Simulation summary

Calculations on Hf$_{2}$CoP [Pmmn, no. 59] with DFT (r2SCAN) yield a magnetic moment of 0.00 Bohr magnetons per atom.
Calculations on NdAgTi$_{2}$O$_{6}$ [R32, no. 155] with DFT (r2SCAN) (remark: 4f moments left out) yield a magnetic moment of 0.00 Bohr magnetons per atom.
Calculations on Cd$_{2}$PtTe$_{2}$Br$_{4}$ [R-3m, no. 166] with vdW-DF3-opt2 yield a magnetic moment of 0.00 Bohr magnetons per atom.
Calculations on CsGe$_{2}$SiP$_{3}$ [Pmc2$_{1}$, no. 26] with r²SCAN+rVV10 yield a magnetic moment of 0.00 Bohr magnetons per atom.
With optB86b-vdW, we obtain for Pm$_{2}$GeBr$_{2}$ [R-3m, no. 166] (remark: 4f moments left out) a magnetic moment of 0.00 Bohr magnetons per atom.
Calculations on Li$_{2}$RuSi [P4/nmm, no. 129] with DFT (r2SCAN) yield a magnetic moment of 0.00 Bohr magnetons per atom.
Calculations on HgZn(CN)$_{2}$I [Cm, no. 8] with r²SCAN+rVV10 yield a magnetic moment of 0.00 Bohr magnetons per atom.
Calculations on tetragonal double perovskite Sr$_{2}$ZnWO$_{6}$ with DFT (r2SCAN) yield a magnetic moment of 0.00 Bohr magnetons per atom.
Calculations on BaCd [Pm-3m, no. 221] with DFT (r2SCAN) yield a magnetic moment of 0.00 Bohr magnetons per atom.
Calculations on CaOs$_{2}$P$_{2}$ [I4/mmm, no. 139] with DFT (r2SCAN) yield a magnetic moment of 0.00 Bohr magnetons per atom.
With HSE06+D3, we obtain for HgIF [I2$_{1}$2$_{1}$2$_{1}$, no. 24] a magnetic moment of 0.00 Bohr magnetons per atom.
Calculations on RbLaCd$_{3}$Se$_{5}$ [P3m1, no. 156] with r²SCAN+rVV10 yield a magnetic moment of 0.00 Bohr magnetons per atom.
With DFT (r2SCAN), we obtain for KNaSiF$_{6}$ [P312, no. 149] a magnetic moment of 0.00 Bohr magnetons per atom.
Calculations on CuCs2HCl6 [I4/mmm] with r²SCAN+rVV10 yield a magnetic moment of 0.00 Bohr magnetons per atom.
With DFT (r2SCAN), we obtain for MgSc$_{2}$S$_{4}$ [Fd-3m, no. 227] a magnetic moment of 0.00 Bohr magnetons per atom.
Calculations on TlInTe [P-3m1, no. 164] with DFT (PBEsol) yield a magnetic moment of 0.00 Bohr magnetons per atom.
With DFT (r2SCAN), we obtain for Mg$_{6}$Ta$_{2}$SiC [P3m1, no. 156] a magnetic moment of 0.00 Bohr magnetons per atom.
With DFT (r2SCAN), we obtain for BaPdH$_{2}$ [P4/mbm, no. 127] a magnetic moment of 0.00 Bohr magnetons per atom.
With DFT (r2SCAN), we obtain for NaSrAu4 [F-43m] a magnetic moment of 0.00 Bohr magnetons per atom.
With DFT (r2SCAN), we obtain for NaSb [P4/mmm, no. 123] a magnetic moment of 0.00 Bohr magnetons per atom.
Calculations on Li$_{2}$HfO$_{3}$ [C2/c, no. 15] with hybrid DFT (HSE06) yield a magnetic moment of 0.00 Bohr magnetons per atom.
With DFT (r2SCAN), we obtain for SrNbO$_{2}$N [P4mm, no. 99] a magnetic moment of 0.00 Bohr magnetons per atom.
With DFT (r2SCAN), we obtain for Li$_{5}$NbSi$_{2}$O$_{9}$ [P1, no. 1] a magnetic moment of 0.00 Bohr magnetons per atom.
Calculations on CaBeB$_{2}$O$_{5}$ [P2$_{1}$/c, no. 14] with DFT (r2SCAN) yield a magnetic moment of 0.00 Bohr magnetons per atom.